Calculated properties

## bare Mo(110), reaction RuCpEt(CO)2 → Ru(C5H5)(CO)2* + Et* (RuCpEt(CO)2 = dicarbonyl(cyclopentadienyl)(ethyl)ruthenium), 1.12 nm² cell
r²SCAN+rVV10 results
remark: this method missed its lab check on barriers
ΔE‡ (from the adsorbed state): 0.52 eV
apparent activation energy relative to the separated reactants: -3.79 eV

## bare Cu(111) substrate, ordered monolayer of the carboxylic acid C12H25NO2 (R-COOH → RCOO* + ½ H2, R = 11-aminoundecyl), 4.55 molecules per nm², 1 per cell
optB88-vdW on rev-vdW-DF2 geometries results
remark: not checked against measurements
per-molecule reaction energy ΔEr (from the uncoated surface and gaseous reactant, ΔEr < 0 favorable): -2.11 eV

## electron-induced heterolytic cleavage WO₂ → WO⁺ + O⁻ in the gas phase
PBE0-D3(BJ)//ωB97X-D3(BJ) results
remark: not checked against measurements
thermochemical threshold Eth(0 K): 13.12 eV

## freestanding (211)-oriented antipolar Pbca ZrO₂ thin film with a thickness of 4 cation layers, indexed on a 10.1 × 5.3 × 5.1 Å cell, bare
r²SCAN+rVV10 results
remark: not checked against measurements
layer-averaged cation Bader charge (cation layer 1 from the surface, mean of top and bottom): 2.65 e
layer-averaged cation Bader charge (cation layer 2 from the surface, mean of top and bottom): 2.68 e

## extra magnesium atom in amorphous hydrogenated silicon carbide (a-SiC:H) with H content of 42%, charge 0, mean over cells' lowest sites
HSE06 on r²SCAN geometries results
remark: not checked against measurements; the glass is a bond-switching model
insertion energy relative to an isolated Mg atom: -0.41 eV

## amorphous Ta₂O₅ (4.7 OH/nm²) after the reaction Mo(CO)₆ → Mo(CO)₅* + CO, reaction Mo(CO)5* + H2 → Mo(CO)4(H2)* + CO, 1.27 nm² cell
ωB97M-V//r²SCAN+rVV10 results
remark: not checked against measurements; one patch of a glass that a learned potential made; the adsorbed and transition states count from slightly different forms of the surface; the ligand could probably leave far faster unaided; the reference surface relaxed to a lower form; the saddle may be that of another motion; the slab has a lower form
ΔE‡ (from the adsorbed state): 0.87 eV

## otherwise H-covered Si(001)-2×1, gain peak (mostly the symmetric stretch of H bonded to B and Si) in the infrared difference spectrum (after less before, reacting groups only, field normal to the surface, 20 cm-1 line width) of the step B2H6(g) → BH3* + BH3(g) (at the two atoms of one dimer (bare Si and bare Si)), 2.4 nm² cell
r²SCAN+rVV10 results
remark: the product may have lower forms
harmonic vibrational frequency: 1730 cm⁻¹

## amorphous multicomponent oxide with In, Ga and Zn cations in a mole ratio of 1:1:4, Zn atom (bonded to 4 O; 3.57 Å from the defect) at interstitial H (charge -1; as H on metal; nearest metals Zn at 1.6 Å, Zn at 2.0 Å, Zn at 2.5 Å, Zn at 2.7 Å and Zn at 3.1 Å)
LAK on r²SCAN geometries results
remark: such values missed their lab check; a learned potential made the glass; usually not the lowest form at this charge
nuclear quadrupole coupling constant C_Q of ⁶⁷Zn: 21.2 MHz